With DFT (r2SCAN), we obtain for Ca13Mg8O42Te7 (R3) a min ω_opt(Γ) of 32 1/cm, a highest Γ-point phonon frequency including LO–TO splitting of 786 1/cm and a mean infrared-active phonon frequency of 84 1/cm.

Calculations on AsNaS2 (C2/c) with r²SCAN+rVV10 yield a min ω_opt(Γ) of 47 1/cm and a highest Γ-point phonon frequency including LO–TO splitting of 382 1/cm.

Calculations on Br3GeLi (P6_3) with r²SCAN+rVV10 yield a min ω_opt(Γ) of 53 1/cm, a highest Γ-point phonon frequency including LO–TO splitting of 303 1/cm and a mean infrared-active phonon frequency of 123 1/cm.

With r²SCAN+rVV10, we obtain for KAuS (Cmcm) a min ω_opt(Γ) of 52 1/cm and a highest Γ-point phonon frequency including LO–TO splitting of 348 1/cm.

Calculations on elpasolite F6NaRb2Sc with r²SCAN+rVV10 yield a min ω_opt(Γ) of 69 1/cm and a highest Γ-point phonon frequency including LO–TO splitting of 566 1/cm.

Calculations on CuI (P-3m1) with r²SCAN+rVV10 yield a min ω_opt(Γ) of 33 1/cm and a highest Γ-point phonon frequency including LO–TO splitting of 175 1/cm.

Calculations on AsISr2 (R-3m) with r²SCAN+rVV10 yield a min ω_opt(Γ) of 62 1/cm and a highest Γ-point phonon frequency including LO–TO splitting of 203 1/cm.

With r²SCAN+rVV10, we obtain for F6Na2Sn (Fddd) a min ω_opt(Γ) of 46 1/cm and a highest Γ-point phonon frequency including LO–TO splitting of 611 1/cm.